Calculated properties

At the transition-state theory with Eckart tunneling on ωB97M-V//ωB97X-D3(BJ) level, the gas-phase conversion of TaI5 to Ta(CH3S)I4 via protonolysis by CH3SH with release of HI (remark: this method missed its lab check on rates) shows a common logarithm of the limiting high-pressure reaction probability per collision at 100 °C of -8.6, a common logarithm of the limiting high-pressure reaction probability per collision at 200 °C of -7.9, a common logarithm of the limiting high-pressure reaction probability per collision at 300 °C of -7.4 and a common logarithm of the limiting high-pressure reaction probability per collision at 400 °C of -7.1.

According to LAK on r2SCAN geometries, O-doped AlAs (F-43m, 3.4×10²⁰ cm⁻³, 1.56% of As sites substituted) (periodic array of neutral dopants, at the undoped r2SCAN lattice, site symmetry 3m, no spin-orbit coupling) (remark: not checked against measurements) has a net magnetisation per impurity atom of 1 μ_B, an atom-resolved magnetic moment M(O) of 0.06 μ_B and a magnetic moment on the nearest neighbors of O of 0.18 μ_B.